First-principles data

According to HSE06 ΔSCF on r2SCAN+rVV10 geometries, a surface Cu atom (bonded to O, and to Cl of the adsorbate; 0.7 Å below the adsorbate-free surface's top heavy atom; Cu-O 1.88 Å, Cu-adsorbate Cl 2.23 Å) beside reacted Si(nPr)Cl3 (split into C3H7Cl2Si (on Cu and O) and Cl (on Cu)) on bare, unpassivated (111) Cu2O (coverage = 0.81/nm2) (remark: its lab check passed, but had no case like this; another termination may be more stable; the surface is metastable, as it has a lower form; includes a rearrangement of the slab; other products may be lower; less sure for a transition metal in a compound) has a ΔBE(Cu 2p3/2) vs. the substrate peak of 0.46 eV.